Computed values

Formula; Space group; Functional; Result
Bi1 Br6 Cu1 Rb1; P1, No. 1; r²SCAN+U+rVV10; formation enthalpy -0.93 eV per atom
Ga3 La4 Zn1; I4/mmm, No. 139; DFT-r2SCAN; volume per atom 26.9 A^3/atom